r2SCAN gives the (230) surface of LiAg2VO4 (space group Pmn21) a surface energy of 0.53 J/m².
r2SCAN gives the (10-11) surface of WCo3 (space group P-6m2) a surface energy of 2.24 J/m².
r2SCAN gives the (114) surface of Cu3Pt2GaIr6S16 (space group I-42m) (remark: perhaps lowered by a distortion) a surface energy of 1.04 J/m².
r2SCAN gives orthorhombic ordered Mg0.25Zn0.75Se(1 1 0) (space group No. 31) a surface energy of 0.37 J/m².
r2SCAN gives orthorhombic NaHgAs(2 1 0) (space group No. 62) a surface energy of 0.35 J/m².
r2SCAN+rVV10 predicts that tetragonal Fr4SnTe4(1 0 0) (space group No. 121) has a surface energy of 0.27 J/m².
r2SCAN+rVV10 gives tetragonal Li4Pm2TlIn(1 1 0) (space group No. 123) a surface energy of 1.04 J/m².
r2SCAN predicts that rhombohedral HfN(10-11) (space group No. 166) has a surface energy of 2.22 J/m².
r2SCAN predicts that tetragonal LuVRu4Sn2(1 0 0) (space group No. 123) has a surface energy of 1.98 J/m².
r2SCAN gives orthorhombic Zn2RhO4(2 1 1) (space group No. 74) a surface energy of 1.31 J/m².
r2SCAN predicts that cubic MnCo2Rh(1 1 1) (space group No. 216) has a surface energy of 1.95 J/m².
r2SCAN+rVV10 gives α-GeTe(11-20) a surface energy of 0.47 J/m².
r2SCAN predicts that tetragonal Mo3Mn(1 0 2) (space group No. 123) has a surface energy of 2.68 J/m².
r2SCAN predicts that tetragonal HfTaOs4Al2(1 1 1) (space group No. 123) has a surface energy of 3.11 J/m².
r2SCAN predicts that monoclinic K10MgSc8GeS20(0 1 0) (space group No. 3) has a surface energy of 0.20 J/m².
r2SCAN gives triclinic Ca6Pt5RhF24(0 1 0) (space group No. 2) a surface energy of 0.55 J/m².
r2SCAN gives tetragonal ordered LiMg0.5Zn0.5P(1 0 1) (space group No. 115) (remark: may be polar) a surface energy of 0.75 J/m².
r2SCAN gives monoclinic Ba3Sn4Ge2(1 3 -1) (space group No. 12) a surface energy of 0.48 J/m².
r2SCAN predicts that orthorhombic FeCo5Ga6(1 1 0) (space group No. 71) has a surface energy of 1.66 J/m².
r2SCAN predicts that triclinic Fe13Si2(2 2 1) (space group No. 2) has a surface energy of 2.36 J/m².
r2SCAN gives the (110) surface of Ca4ScAsS4 (space group P4/nmm) a surface energy of 0.54 J/m².
r2SCAN predicts that monoclinic ordered In0.25Al0.75N(0 1 0) (space group No. 8) has a surface energy of 1.96 J/m².
r2SCAN+rVV10 predicts that the (001) surface of Rb2PbSn (space group C2/c) has a surface energy of 0.25 J/m².
r2SCAN gives the (015) surface of Ta3W (space group Immm) a surface energy of 3.05 J/m².
r2SCAN+rVV10 gives tetragonal AuAs3(1 0 1) (space group No. 122) a surface energy of 0.44 J/m².
r2SCAN gives orthorhombic LiZr2Co4Pd2In3(1 0 0) (space group No. 71) a surface energy of 1.62 J/m².
r2SCAN gives orthorhombic La4BiO4I(3 0 1) (space group No. 65) a surface energy of 0.79 J/m².
PBEsol predicts that tetragonal PbZr2O2(1 0 2) (space group No. 139) has a surface energy of 1.08 J/m².
r2SCAN gives the (210) surface of Mn18Be8AlSi27 (space group P4mm) (no spin) a surface energy of 2.53 J/m².
r2SCAN gives tetragonal CsPt2Al(1 0 0) (space group No. 122) (remark: perhaps lowered by a distortion) a surface energy of 0.07 J/m².
r2SCAN predicts that cubic TeO3(1 1 0) (space group No. 204) (remark: may be polar) has a surface energy of 1.40 J/m².
r2SCAN predicts that a (1 1 0)-oriented surface of triclinic Li3WO4(OH) (space group No. 1) has a surface energy of 0.53 J/m².